{"formula": "gaseous Ti(OiPr)3⁻", "case": "singlet, anion of: triisopropoxotitanium", "xc": "ωB97M-V//ωB97X-D3(BJ)", "E(triplet) − E(singlet) [eV]": 0.27}